Simulation summary

compound & case & theory & remark & result \\
\hline
m-HfO₂ (1̄11) slab in vacuum (P21/c, 5 cation layers) & 3 HCl adsorbed on each surface per 44 Å² cell & one-shot HSE06 on r²SCAN+rVV10 orbitals and geometries & this method missed its lab check; sensitive to the arrangement of H; the k-mesh can miss a band edge & ionisation energy (from the bulk band edge, mean of both faces) 9.44 eV \\
amorphous InGaZnO₄ surface with OH at an areal density of 6.9 nm⁻² & O atom (in AlClHO; bonded to H and Al, and to Zn of the surface) of the adsorbed product of the step O-AlMeCl* + H2O → O-AlCl(OH)* + CH4 (earlier: AlMe2Cl monomer binds at O-H and loses Me as CH4), 0.86 nm⁻² coverage & PBEsol ΔSCF on r²SCAN+rVV10 geometries & its lab check passed, but had no case like this; one small patch, and a learned potential made the glass; the surface is metastable, as it has a lower form; the product may have lower forms & core-level O 1s binding energy (from the vacuum level of the adsorbate-free surface, calibrated to one measured line) 537.15 eV; core-level O 1s binding-energy shift (relative to the substrate's own line) 2.51 eV \\
CH₃CC surface species on a Mo₅Si₃(110) slab with silicon termination & - & RPBE//rev-vdW-DF2 & the same calculation in rev-vdW-DF2 missed its lab check & formation energy (against CH4(g) and H2(g)) 3.99 eV \\
fluorosilicate glass (SiOF) with 7% F (modelled as Si36F8O68) & reaction Si-O + H2O → Si-OH + H-O of one molecule with one Si-O bond, at one 1.62 Å bond picked as typical, with the attacked Si bonded to 4 O, and the leaving O to 2 Si at an angle of 150° to the bond, in the product & r²SCAN+rVV10 & the glass is a bond-switching model & distance from the attacked Si to the leaving O 3.30 Å; distance from the attacked Si to the molecule's O 1.64 Å; distance from the molecule's O to the transferred H 1.64 Å; distance from the leaving O to the transferred H 0.98 Å \\
Mo (110), bare & HfCl4 adsorbed, 1.12 nm² surface unit cell & r²SCAN+rVV10 & - & shortest distance from the molecule's Hf to the surface's Mo 2.73 Å; shortest distance from the molecule's Cl to the surface's Mo 2.55 Å; elongation of the molecule's most stretched Hf-Cl bond on adsorption 17 %; net Bader charge of the adsorbed molecule -1.01 e \\
hydroxylated α-Al2O3(0001), with 5.1 terminal OH and 5.1 bridging OH per nm² & reaction O-H* + Hf(NEtMe)4 → O-Hf(NEtMe)3* + HNEtMe (first ligand exchange), surface cell area 1.37 nm² & r²SCAN+rVV10 & - & zero-point correction to the adsorption energy before reaction 0.02 eV; zero-point correction to the reaction energy (from the separated reactants to the separated products) 0.05 eV \\
gas-phase reaction Al(CH2CHCH2)I2 → AlHI2 + CH2CCH2 & - & r²SCAN+rVV10//PBE0-D3(BJ) & not checked against measurements & reaction enthalpy at 298 K 175.5 kJ/mol \\
the aqueous cleavage of the Si-O bond of Si(NH2)2(OH)-OSiH3 (a cluster model of silicon oxynitride) by HF with H3O⁺ & 3 further explicit waters, etchant at 1 mol/L, its parts already together, associative path & LC-ωPBE-D3(BJ)/SMD//B3LYP-D4 & this method missed its lab check & Gibbs energy of the third intermediate relative to the separated reactants (adduct, 25 °C) -111.0 kJ/mol; Gibbs energy of the fourth intermediate relative to the separated reactants (adduct, 25 °C) -81.7 kJ/mol; Gibbs energy of the fifth intermediate relative to the separated reactants (adduct, 25 °C) -86.8 kJ/mol; Gibbs energy of the sixth transition state relative to the separated reactants (Si-O breaks, 25 °C) -69.4 kJ/mol; Gibbs energy of the product complex relative to the separated reactants (25 °C) -99.8 kJ/mol \\
low quartz (O₂Si) & aluminum–sulfur defect pair (Al(Si)–S(O)), net charge +1 e & r2SCAN meta-GGA & - & Bader charge of O (one atom 4.4 Å from the defect's centre) -1.62 e; Bader charge of Si (one atom 4.4 Å from the defect's centre) 3.22 e; Bader charge of O (one atom 5.8 Å from the defect's centre) -1.61 e \\
pristine wurtzite ZnO(101̄0) & Cl atom (bonded to 2 Zn of the surface) of the adsorbed product of the step MoO2Cl* → MoO2* + Cl* (earlier: MoO2Cl2 dissociates at its bond to Cl), 0.75 nm⁻² coverage & PBEsol ΔSCF on r²SCAN+rVV10 geometries & its lab check passed, but had no case like this; the product may have lower forms & core-level Cl 2p3/2 binding energy (from the vacuum level of the adsorbate-free surface, calibrated to one measured line) 203.75 eV \\
reaction CH₂CC(a) → CHCC(a) + H(a) on IrSi(011), Si termination, b < a < c axis convention & - & r²SCAN+rVV10//rev-vdW-DF2 & the same calculation in rev-vdW-DF2 missed its lab check & activation barrier from the adsorbed reactant 1.41 eV \\
beta-ZrF₄ (1̄11) & reaction ZrBr* + 3 F* → Zr vacancy + ZrF3Br(g) at a top Zr atom (originally bonded to 6 F), surface unit cell of 1.80 nm² & RPBE//r²SCAN+rVV10 & not checked against measurements & desorption energy of the etch product 0.38 eV \\